DFT results

With HSE06 on r²SCAN geometries, we obtain for an O atom (bonded to 3 In and 1 Zn; 2.95 Å from the defect) at interstitial H (charge -1; as a hydroxyl; nearest metals Zn at 2.3 Å, Zn at 2.5 Å, In at 2.6 Å, In at 2.6 Å and In at 2.8 Å) in amorphous In-Zn oxide (In:Zn = 1:2) (remark: such values missed their lab check; a learned potential made the glass; it may ionize in a larger cell; metals trap two of the electrons, and in HSE06 such forms are almost never as stable as charge +1; includes a lasting rearrangement of the glass) a ¹⁷O quadrupolar coupling constant C_Q of 1.61 MHz. Calculations on Ca_i in silicon (charge 0, spin 1, about C3v symmetry, nucleus: Si with 4 Si at 2.35 to 2.36 Å, 5.97 Å from the atom with the most spin, mean of 6 alike) with HSE06 (remark: probably depends on the cell's size) yield a net spin within the atom's Voronoi cell of 0.009 electrons, a l = 0 projected spin population in the atom's PAW sphere of 0.002 electrons and a l = 1 component of the spin population in the atom's PAW sphere of 0.001 electrons.